First-principles data

one H substituting for O in amorphous In-Ga-Zn oxide (In:Ga:Zn = 3:2:1), charge 0, H coordinated by Ga at 1.57 Å and Zn at 1.95 Å, nearest-neighbour O of H at 2.36 Å | DFT (r2SCAN) (remark: a learned potential made the glass) | Bader charge of the hydrogen atom: -0.43 e
V_O–H complex with a single H in low-density a-InGaZnO₄ (density 5.53 g/cm³), charge 0, H coordinated by Zn at 1.80 Å and In at 1.87 Å, nearest-neighbour O of H at 2.79 Å | DFT (r2SCAN) (remark: a learned potential made the glass) | Bader charge of the hydrogen atom: -0.46 e